crystal  symmetry  method  remark  result
PdCo3Si4  R3, rhombohedral  PBE  doubtful  density of states within about 0.4 eV of the Fermi level 0.356 states/eV per atom
Mg2Na4Se3S  Fmm2, orthorhombic  MACE-MPA-0 (machine-learned potential)  -  bulk modulus 26 GPa